- Cu2Cd Laves phase (space group P63/mmc): DFT-r2SCAN plasma energy (a) 7.3 eV, plasma energy (c) 6.6 eV
- Fe4CoGe2 (space group R-3m): DFT-PBEsol plasma energy (carriers by spin, majority) 3.6 eV, states at Fermi level (carriers by spin, majority) 0.32 per eV per atom, electron phonon coupling lambda (carriers by spin, majority) 0.35, transport electron phonon coupling (carriers by spin, majority) 0.33, plasma energy (carriers by spin, minority) 1.9 eV, states at Fermi level (carriers by spin, minority) 0.21 per eV per atom
- Pt5AgP (space group P4/mmm): PBEsol with spin–orbit coupling plasma energy (a) 4.6 eV, plasma energy (c) 4.1 eV
- SrSn (space group Cmcm): DFT-r2SCAN plasma energy (a) 2.6 eV, plasma energy (b) 1.7 eV, plasma energy (c) 3.1 eV